DFT results

clean InAs(001)-β2(2×4), reaction Zn(C2H5)2(g) → ZnC2H5* + C2H5* (dissociative adsorption) at the two atoms of one dimer (bare As and bare As), top-layer dimer, 2.96 nm² cell by rev-vdW-DF2//r2SCAN+rVV10 (remark: not checked against measurements) => precursor-state adsorption energy before reaction (negative = bound) -0.57 eV, product energy referenced to the separated reactants -1.16 eV
exchange reaction AlH$_{2}$Cl(g) + SiH$_{4}$(g) → AlH$_{3}$(g) + SiH$_{3}$Cl(g) by PBE0-D3(BJ)//ωB97X-D3(BJ) (remark: not checked against measurements; the saddle lies below the separated products) => ΔH‡(298 K) relative to separated reactants on the singlet surface 64.6 kJ mol⁻¹
tetragonal (P42/nmc) phase of Hf$_{0.75}$Zr$_{0.25}$O$_{2}$ doped with Ga on 12.5% of cation sites, with 3.12% of the O sites vacant for charge compensation, fully relaxed, single Hf$_{21}$Zr$_{7}$Ga$_{4}$O$_{62}$ SQS by HSE06 on r2SCAN+rVV10 geometries (remark: the same calculation in r2SCAN+rVV10 missed its lab check; the tetragonal cell is distorted, and is tetragonal only on average) => ΔE vs. Pca2_1 -27.2 meV per formula unit
diamond cubic elemental silicon, germanium–silicon defect pair (Ge$_\text{Si}$–Si$_\text{i}$), overall spin moment 1 μB when the defect charge is +1, 0 μB when it is 0, metastable arrangement when it is 0 by HISS (remark: one charge is never the lowest (negative U); it has rearranged away from the named sites; such values missed their lab check) => relaxation energy in charge state +1, from the equilibrium geometry of charge state 0 0.40 eV, relaxation energy in charge state 0, from the equilibrium geometry of charge state +1 0.24 eV